We ran scalar-relativistic MP2 on the Li + Nb system (two neutral atoms in free space) (lowest state identified, atoms colliding head-on, vs. initial relative kinetic energy) (remark: not checked against measurements) and found that its distance of closest approach at 1 eV is 1.788 Å, its distance of closest approach at 3 eV is 1.568 Å, its distance of closest approach at 10 eV is 1.231 Å, its distance of closest approach at 30 eV is 0.980 Å, its distance of closest approach at 100 eV is 0.712 Å and its distance of closest approach at 300 eV is 0.500 Å.

When one arsenic atom incorporated on the tantalum sublattice of TaSi₂ at 1.2 Å below the silicon-terminated (101̄2) face is calculated with r²SCAN+rVV10 on rescaled rev-vdW-DF2 geometries (remark: the same calculation in rev-vdW-DF2 missed its lab check on pure metals; metastable, as the impurity lies lower away from the site), the E_form(As_Ta) with respect to AsH₃(g) − 3/2 H₂(g) and solid Ta is 2.28 eV.

We ran DFT (r2SCAN) on an extra Sr atom in organosilicate glass (SiCOH) with CH2 as a quarter of its bridges (charge +2, mean over cells) (remark: the glass is a bond-switching model) and found that its Q_Bader(Sr) at the initial minimum of the migration path is 1.72 e, its total magnetisation at the starting point of the migration path is 0 Bohr magnetons, its Sr nearest-neighbor distance before migration is 2.53 Å and its host strain energy at the start of the migration path is 1.26 eV.

When one Ni adatom on free-standing monolayer 1H-MoS₂ with one Mo replaced by Nb (landing site, 81 atoms in the sheet supercell) is calculated with HSE06+rVV10 on r²SCAN+rVV10 geometries, the E_HOMO vs. vacuum level on the side with the atom is -6.12 eV and the bottom empty electronic level, measured from the vacuum level on the side where the atom sits is -3.99 eV.

When the gas-phase dissociative electron attachment e⁻ + NEtMe2 → CH2NMe2⁻ + CH3 (parent molecule: ethyldimethylamine) is calculated with r²SCAN-D4//ωB97X-D3(BJ) (remark: not checked against measurements), the thermochemical reaction threshold ΔE(0 K) is 3.46 eV.

We ran r²SCAN on r²SCAN+rVV10 geometries on a surface N atom (bonded to 5 Ti, and to Si of the adsorbate; 0.2 Å above the adsorbate-free surface's top heavy atom) beside intact adsorbed SiHCl3 on TiN(100) (clean surface) (surface coverage 0.86 nm⁻²) (remark: at best metastable, as a reacted form is lower) and found that its net Bader charge of the nitrogen atom in the ground state is -2.07 e and its q_Bader(N) with the core hole (hole charge included) is -1.65 e.

We ran DFT (PBEsol) on rs-Al₀.₈₃Sc₀.₁₇N doped with 6.25% O (anion-site basis) and containing 2.08% compensating cation vacancies (cation-site basis) (σ = 0, single SQS configuration, Al₃₉Sc₈N₄₅O₃) (remark: not checked against measurements) and found that its a is 4.129 Å.

We ran PBEsol + Boltzmann transport with a constant mean free path on ZrNiGa in P-62m (r2SCAN structure) (remark: not checked against measurements) and found that its three-axis-averaged transverse orbital Δρ/ρ(0) at Bℓ = 100 T nm (ℓ the mean free path) is 0.52 %, its three-axis-averaged transverse orbital Δρ/ρ(0) at Bℓ = 1000 T nm (ℓ the mean free path) is 27 %, its longitudinal orbital magnetoresistance Δρ/ρ at Bℓ = 100 T nm, averaged over three axes is 0.30 % and its longitudinal orbital magnetoresistance Δρ/ρ at Bℓ = 1000 T nm, averaged over three axes is 17 %.